DFT results

## Co2SrAs2 (I4/mmm), substitutional Si impurity at the As site, 25% Si
DFT (PBE) results
density of states within about 0.4 eV of the Fermi level: 0.670 states/eV per atom
spin polarisation near the Fermi level: 12.35 %
net spin moment of the cell: 2.368 μB
largest spin moment on one atom: 0.590 μB

## brucite-type H2FeO2, nanosheet, 2 layers
vdW-DF results
net moment: 0.8 μB per atom

## Na5C3N6 (Im-3m), H substituting for C, 1 in 6
optB86b-vdW results
remark: doubtful: it includes the strain energy of another functional's geometry
substitution energy: 6.7 eV

## In2CTe (R3m), substitutional Sb impurity at the Te site, 1 in 7
DFT (PBEsol) results
lattice constant a: 3.924 Å
lattice constant c: 21.79 Å
mean distance from the doped site to its 4 nearest neighbours: 2.818 Å
change in volume per atom: -0.688 %

## HfPdO3(11-20) surface (R-3), 11.0 Å film
DFT (PBEsol) results
remark: doubtful: the cells may differ in a second way, such as a distortion that only some of them made, so their differences needn't come from the stated change
computed band gap: 0.4 eV

## ordered Sc0.75Al0.25N (R-3m), neutral N vacancy (next to 6 Sc), 32-atom cell, from the pure elements
PET-OMat-S (machine-learned potential) results
defect formation energy: 3.9 eV

## Ni2Cu4CoPt (P4/mmm)
BLYP results
net moment: 0.3 μB per atom

## alpha-divanadium pentoxide (Pmmn), nanosheet, 2 layers
HSEsol results
electron affinity: 6.5 eV
experiment: V2O5 (Pmmn): electron affinity 6.46 eV